| crystal | symmetry | method | result |
|---|---|---|---|
| La2Rh3AlSi4 | P-4m2 | DFT (r2SCAN) | La 5d orbital occupancy per atom 2.2; occupied La 5d band center relative to the Fermi level -2.65 eV; La 4f orbital occupancy per atom 0.2; occupied La 4f band center relative to the Fermi level -1.87 eV; Rh 4d orbital occupancy per atom 8.4; occupied Rh 4d band center relative to the Fermi level -2.79 eV |
| C7H6Cl3NO3 | P212121 | r2SCAN+rVV10 | mean Bader charge on carbon atoms 0.69 e; mean Bader charge on hydrogen atoms 0.08 e; mean Bader charge on oxygen atoms -1.19 e; mean Bader charge on nitrogen atoms -1.22 e; mean Bader charge on chlorine atoms -0.16 e |
| La2Pt3Sn | P63/mmc | DFT (r2SCAN) | ρλ along the worst axis 46.0 ×10⁻¹⁶ Ω m² |
| ordered Hf0.75Zr0.25Se2 | R-3m | r2SCAN+SOC | valence-band Δ_SO 0.51 eV; valence-band spin splitting 0.00 meV; valence-band spin-splitting coefficient α 0.00 eV Å; spin-orbit-induced spin splitting in the conduction band 0.00 meV; spin-splitting coefficient α_CB 0.00 eV Å |